DFT results

At the r²SCAN+rVV10 level, the ligand transfer F* + Al(C2H5)3 → C2H5* + AlF(C2H5)2, which hands C2H5 to a top Hf atom (originally bonded to 6 F) on amorphous HfF4 (1.39 nm² cell) (remark: one site of one small amorphous model) shows a length of the C–Hf bond formed in the reaction, in the product geometry of 2.17 angstrom.